DFT results

CoSi [P213], substrate-free layer, 1.77 nm thick, parallel to the (111) plane, asymmetric slab of 28 atomic layers, Co-terminated top surface cut 0.71 Å above the next Si layer by PBEsol on rescaled r²SCAN geometries (remark: this method missed its lab check on elements' work functions) → WF (avg. of top and bottom faces) 4.91 eV
one Cd atom on free-standing monolayer 1H-TaS2 with O in place of one S of the upper face, where it lands from above, in a periodic sheet of 48 atoms by rev-vdW-DF2 → adatom-side work function 5.64 eV
AuAl2 [Fm-3m], substrate-free layer, 0.8 nm thick, parallel to the (100) plane, 5 atomic planes, top and bottom surfaces terminated by aluminum by RPBE on rescaled r²SCAN geometries (remark: this method missed its lab check on elements' work functions) → workfunction ϕ 4.16 eV
Al3Ti [I4/mmm], unsupported nanowire of diameter 1.06 nm with its axis along [001], made, D0_22, 48-atom repeat unit (Al36Ti12) by r2SCAN (remark: this method missed its lab check on elements' work functions; partly reconstructed from the ideal cut; magnetic here, unlike the bulk, perhaps spuriously) → workfunction ϕ 4.13 eV
Co(0001) + 9.5 Cl/nm² (adsorbed on the bare surface), periodic surface cell, 0.63 nm² in area by rev-vdW-DF2//r²SCAN+rVV10 (remark: r2SCAN+rVV10 missed its lab check on level shifts) → electronic work function 5.41 eV, work function change relative to the unmodified surface 0.18 eV
Ir(100) + 13.6 I/nm² (adsorbed on the bare surface), periodic surface cell, 1.18 nm² in area by RPBE//r²SCAN+rVV10 (remark: a rebuilt layer, which a real surface needn't reach; r2SCAN+rVV10 missed its lab check on level shifts) → electronic work function 5.47 eV, work function change relative to the unmodified surface 0.07 eV
an adlayer of NH2 on Al-terminated Ni2Al3(10-11), 1.21 nm² cell by rev-vdW-DF2 (remark: the surface itself rearranges; at best metastable in rev-vdW-DF2; may be far too high, as forms that rebuild the surface were set aside) → eΦ at an adsorbate coverage of 14.1 per nm² 2.70 eV, Δq_Bader per adsorbate (mean, negative for electron gain) at 14.1 nm⁻² -0.87 e
PtAl2 [Fm-3m], free-standing 1.15 nm diameter [100] nanowire, 36 atoms per repeat, as Al24Pt12 by PBEsol on rescaled r²SCAN geometries (remark: this method missed its lab check on elements' work functions; partly reconstructed from the ideal cut) → workfunction ϕ 4.22 eV
Rh(100) + 3.5 S/nm² (adsorbed on the bare surface), periodic surface cell, 1.15 nm² in area by rev-vdW-DF2//r²SCAN+rVV10 (remark: r2SCAN+rVV10 missed its lab check on level shifts) → electronic work function 5.41 eV, work function change relative to the unmodified surface 0.03 eV
Al2Sc [Fd-3m], unsupported nanowire of diameter 0.8 nm with its axis along [110], made, 15-atom Al10Sc5 repeat unit by r2SCAN (remark: this method missed its lab check on elements' work functions; magnetic here, unlike the bulk, perhaps spuriously) → workfunction ϕ 3.62 eV